When K5Sr2O2 (I-42m) is calculated with r²SCAN, the magnetization M is 0.00 μB/atom. We ran r²SCAN on the lutetium scandium telluride LuScTe2 (P-3m1) and found that its volume per atom is 26.7 Å^3/atom. When Ba11Si2As8 (Iba2) (temperature: 300) is calculated with Boltzmann equation in PET-MAD, on a structure that the potential relaxed and DFT didn't, the κC/(κP + κC) at 300 K (phonon BTE, ML potential) is 50.04 %, the relative weight of the four-phonon channel in the scattering of phonons that carry heat, from MLIP-based Boltzmann transport at 300 K is 9.9 %, the thermal-conductivity-weighted median phonon mean free path at 300 K from the BTE with a machine-learning interatomic potential is 18.0 nm, the κph(300 K) along a from Boltzmann transport with a machine-learned force field is 0.39 W/m·K, the lattice thermal conductivity along the b axis at 300 K from the Boltzmann transport equation with a machine-learning potential is 0.37 W/m·K and the c-axis phonon thermal conductivity κph at T = 300 K (Boltzmann transport equation, MLFF) is 0.35 W/m·K. We ran r2SCAN+rVV10 on α-Hg2MoO4 (C2/c) and found that its magnetization M is 0.00 μB/atom. When the sodium thallium fluoride Na3TlF6 (Pna21) is calculated with r²SCAN, the formation energy is -2.62 eV atom⁻¹. We ran Boltzmann equation in r2SCAN on cadmium diarsenide (I4122) (temperature: 300) and found that its directionally averaged lattice thermal conductivity κL at 300 K from the r2SCAN phonon BTE is 3.41 W/m·K, its smallest principal value of the lattice thermal conductivity tensor at 300 K calculated with the r²SCAN functional is 2.63 W/m·K, its ratio of the largest to the smallest principal lattice thermal conductivity at 300 K calculated with r2SCAN is 1.9, its mean relative phonon linewidth at 300 K (r2SCAN) is 2.0 % and its r2SCAN BTE coherent share of κ_lat at 300 K is 2.63 %. When Zr6TeS17 (Pm) is calculated with r2SCAN+rVV10, the magnetization M is 0.00 μB/atom. We ran Boltzmann equation in r2SCAN on beryllium silicate (I-4) (temperature: 300) and found that its directionally averaged lattice thermal conductivity κL at 300 K from the r2SCAN phonon BTE is 82.98 W/m·K, its smallest principal value of the lattice thermal conductivity tensor at 300 K calculated with the r²SCAN functional is 77.3 W/m·K, its lattice thermal conductivity anisotropy ratio κ_max/κ_min at 300 K (BTE, r2SCAN) is 1.11, its average frequency-normalised phonon linewidth at 300 K (Boltzmann transport, r2SCAN) is 0.33 % and its r2SCAN BTE coherent share of κ_lat at 300 K is 0.13 %. We ran r²SCAN on Cu3Ag3P2S8 (P1) and found that its κL along the highest-κ direction at 300 K (r2SCAN, BTE) is 0.65 W/m·K, its average lattice thermal conductivity κL at 300 K without isotope scattering (Boltzmann transport equation, r2SCAN) is 0.60 W/m·K, its Γ_4ph/Γ_total of heat-carrying phonons at 300 K (r2SCAN, BTE) is 24.0 %, its phonon mean free path at which the normalized cumulative κL reaches 0.5 (BTE with r2SCAN, T = 300 K) is 29.7 nm, its a-axis lattice thermal conductivity at 300 K (r2SCAN, phonon BTE) is 0.60 W/m·K and its b-axis lattice thermal conductivity at 300 K from the Boltzmann transport equation with r2SCAN is 0.58 W/m·K. We ran r2SCAN+rVV10 on the rhodium telluride Rh2Te5 (P-1) and found that its elastic shear modulus is 48 GPa and its elastic modulus (E) is 118 GPa. When Ba3GaN3HF (Cc) is calculated with r²SCAN, the D_calc is 5.51 g/cc, the energy above the lowest-energy combination of other phases is 15 meV/atom and the cohesion energy is 4.22 eV atom⁻¹. We ran r2SCAN+rVV10 on the platinum tin sulfide Pt2SnS6 (P-31m) (temperature: 300) and found that its κL along the highest-κ direction at 300 K (r2SCAN, BTE) is 52.22 W/m·K, its average lattice thermal conductivity κL at 300 K without isotope scattering (Boltzmann transport equation, r2SCAN) is 36.51 W/m·K, its Γ_4ph/Γ_total of heat-carrying phonons at 300 K (r2SCAN, BTE) is 4.9 %, its phonon mean free path at which the normalized cumulative κL reaches 0.5 (BTE with r2SCAN, T = 300 K) is 148.9 nm, its a-axis lattice thermal conductivity at 300 K (r2SCAN, phonon BTE) is 52.22 W/m·K and its b-axis lattice thermal conductivity at 300 K from the Boltzmann transport equation with r2SCAN is 52.22 W/m·K.